First-principles data

interstitial H in amorphous InGaZnO4 of low density (4.75 g/cm³), charge -1, as a hydroxyl whose O is bonded to Ga at 1.96 Å, In at 2.23 Å, Zn at 2.25 Å, with the next O 2.69 Å from H; r2SCAN (remark: a learned potential made the glass; this method's wavenumbers just missed their lab check); O-H stretching frequency in the harmonic approximation: 3689 cm⁻¹; O-H bond length: 0.969 Å; q_Bader(H): 0.57 e